Calculated properties

According to r2SCAN, a Si dangling bond (backed by three Si, a model of the Pb1 centre) with added F near the interface of SiO2 on (001)-oriented Si (structure model 3) (1.1 Å on the silicon side of interface no. 1) (remark: one site in one model; the site was built around H, so may be tight; a lower structure may be missing; not checked against measurements) has an E_bind (EF at Si VBM, relative to interstitial F at 8.1 Å depth in Si, positive = bound) of 2.21 eV, an energy released on capture of an interstitial F atom from 8.1 Å inside the Si with the Fermi level midway between the VBM and CBM of Si of 2.59 eV and an Eb (relative to F_i at 8.1 Å depth in Si, EF = EC of Si, positive if bound) of 2.77 eV.